crystal, system, functional, remark, result
non-polar orthorhombic (Pbcn) HfO2 with Al on 12.5% of the cation sites and Ta on 12.5% of the cation sites, "stress-free, one quasi-random Hf24Al4Ta4O64 cell", r²SCAN+rVV10, not checked against measurements, calculated bandgap (counting any defect levels) 4.27 eV
a-InGaZnO (In:Ga:Zn = 4:2:3), "O atom (bonded to 2 In and 2 Zn; 2.59 Å from the defect) at interstitial H (charge -1; as H on metal; nearest metals Zn at 1.6 Å, Zn at 2.0 Å, Ga at 2.5 Å, In at 3.2 Å and In at 3.2 Å)", r2SCAN, "such values missed their lab check; a learned potential made the glass; usually not the lowest form at this charge; the sign means little, as η is near 1", ¹⁷O quadrupolar coupling constant C_Q -1.77 MHz; η_Q 0.91